Simulation summary

formula & symmetry & method & remark & result \\
\hline
SnInAu6 & P-6m2 & PBEsol & - & volume 18.2 Å³ per atom \\
SnC & P63mc & PET-MAD-S 1.6+D3(BJ) (machine-learned potential) & - & relative energy vs. the P3m1 polymorph 0.97 meV per atom \\
BiLaPb2O6 & C2/m & PBEsol & - & volume 16.2 Å³ per atom \\
C4H6O & C2/c & SevenNet-0+D3(BJ) (machine-learned potential) & doubtful: it relaxed to a cell whose proportions differ from the given one's by over 8% & lowest zone-center optical phonon frequency (negative if imaginary) 38.05 cm-1 \\